DFT results

At the r2SCAN meta-GGA level, NaClF2 (R-3m) shows an energy of formation of -1.73 eV per atom.

According to GAM, Pd2AgSb (#225) has an energy of formation of -0.39 eV per atom.

According to TM, SnPbCl4 (P-1) (remark: doubtful: it includes the strain energy of another functional's geometry) has an energy of formation of -1.18 eV per atom.

At the PET-OMat-S (machine-learned potential) level, HfCdGa2 (#123) shows an energy of formation of -0.25 eV per atom.

At the DFT (PBEsol) level, AgCdCl3 (#12) shows an energy of formation of -0.85 eV per atom.

According to WC, SrHfO3 (#63) (remark: doubtful: it includes the strain energy of another functional's geometry) has an energy of formation of -3.33 eV per atom. Experiment gives SrHfO3 (monoclinic) a formation enthalpy of -1827 kJ/mol.

According to HSE06 hybrid DFT, Rb2CuAgZn2Se4 (C2/m) has an energy of formation of -0.84 eV per atom.

At the r2SCAN-L level, Ti5Pd (#123) shows an energy of formation of -0.16 eV per atom.

According to DFT (PBEsol), InAl2P3 (#31) has an energy of formation of -0.44 eV per atom.

According to DFT-LDA, LaMn2Si2 (#139) (remark: doubtful: it includes the strain energy of another functional's geometry) has an energy of formation of -0.51 eV per atom.

At the r2SCAN meta-GGA level, HgBeS2 (#8) shows an energy of formation of -0.67 eV per atom.

According to SevenNet-l3i5 (machine-learned potential), MgCdZn3O5 (Imm2) has an energy of formation of -1.57 eV per atom.